crystal	space group	system	functional	work function [eV]
CrTi2Te4	C2/m	(110) surface, 10.8 Å film	DFT (PBEsol)	4.63